DFT (LDA) predicts that the (100) surface of TaNiAl2 (I-4m2) (7.5 Å film) has a vacuum work function of 4.32 eV.
DFT (LDA) gives a sheet of WSSe (R3m) (4 layers) (remark: doubtful) a vacuum work function of 3.71 eV.
r2SCAN+D4 gives an antimony-for-selenium substitution in a sheet of In2SSe (doped with 25% antimony) (remark: doubtful) a vacuum work function of 6.05 eV.
PBE+D3 predicts that the (010) AsCuK2 surface (No. 63) (19.1 Å thick film) has a vacuum work function of 1.88 eV.